DFT results

| Compound | System | Functional | Remark | ⁶³Cu isotropic hyperfine constant [MHz] |
|---|---|---|---|---|
| monoclinic HfO₂ | Ca–Cu defect pair (Ca(Hf)–Cuᵢ), charge 0, spin 1/2, about C1 symmetry, nucleus: Cu with 4 O at 1.90 to 1.94 Å, 1 Ca at 2.52 Å and 1 Hf at 2.58 Å, part of the defect and with the most spin | PBEsol on HSE06 geometries | transition-metal guests' couplings missed their lab check; much of the isotropic part may be the PAW potential's error; the orbital term is left out, and may be large | -237 |